We ran PBEsol with spin–orbit coupling on orthorhombic LaSn₂ (space group Cmmm) and found that its superconducting gap Δ is 0.13 meV, its London penetration length is 59 nm, its coherence length ξ is 610 nm, its electronic specific heat coefficient γ including electron-phonon enhancement is 6.0 mJ/(K² mol of formula units), its density of states at the Fermi level for both spins is 0.55 per eV per atom and its ω_p is 4.1 eV.